First-principles data

In_Se defect in a free-standing 2H-MoSe₂ monolayer by HSE06 (remark: such sites, shapes and spins missed their lab check) -> shortest In–Mo interatomic distance at charge -1 3.29 Å, net Bader charge of In in the -1 charge state 0.41 e